[PBEsol+U] Na3CuI4 (R-3m): V/N = 30 Å^3/atom
[PBEsol] Sn3Ge3Si6N16 (P1, No. 1): V/N = 12 Å^3/atom